When the initial uptake of MoCl5 after the inhibitor butylphosphonic acid (100 Pa; a layer with a one-molecule gap in each cell wherever it stays) on bare Mo(110) versus amorphous SiO2 with 4.1 OH per nm² (precursor at 10 Pa) is calculated with transition-state theory on optB88-vdW//r²SCAN+rVV10 (no better than guessing on published processes) (remark: r2SCAN+rVV10 missed its lab check on sticking probabilities; first steps on ideal surfaces, not a film's selectivity; one patch of a glass that a learned potential made; the slab has a lower form; this approach missed its lab check on selectivity), the lg of the substrate-to-substrate uptake rate ratio, Mo(110) divided by SiO2, T = 250 °C is 0.0.